Simulation summary

* U3ReO12 in Im-3m, biaxially strained by +0.75% in the (110) plane: PBEsol V/N 17 Å3/atom
* TiAl3-type InPd3 in I4/mmm: PBEsol density of states N(E) averaged over approximately EF ± 0.2 eV 0.444 states/eV per atom, ⟨vF⟩ 5.935 10⁵ m/s
* MoOBr2 (molybdenum oxide dibromide) in C2/m, +3.6% biaxial strain parallel to (100), zero out-of-plane strain: rev-vdW-DF2 computed energy gap 0.0 eV
* TlSbF6 in R-3: MS1 formation energy -2.2 eV atom⁻¹
* TaCoCu4 in F-43m: optB86b-vdW V/N 12 Å3/atom
* Ag2HgPbS2Te2 in Aem2: PBEsol V/N 29 Å3/atom
* NaSnF2I in P21/m: PET-MAD-S 1.6 (machine-learned potential) V/N 23 Å3/atom
* Sc4AuCu2Ga in R-3m: r²SCAN unit-cell parameter a 4.671 Å, lattice constant c 22.94 Å, crystallographic density Dx 6.594 g/cm³, mean NN distance 2.824 Å
* ZnCd7SeTe7 in Pmm2: PBEsol effective mass of electrons 0.05 m₀
* Ta2HfC in P63/mmc, at a pressure of 15 GPa: HSE06 density of states N(E) averaged over approximately EF ± 0.2 eV 0.665 states/eV per atom
* Sc2YAlO6 in R-3: HSE06 computed energy gap 6.1 eV
* InGa3P2Sb2 in Cmm2, -3% uniaxial strain along [100]: r²SCAN unit-cell parameter a 8.059 Å, b-axis length 8.370 Å, lattice constant c 5.995 Å, crystallographic density Dx 5.170 g/cm³, mean NN distance 2.483 Å, shortest Sb–X distance (X in the first shell) 2.613 Å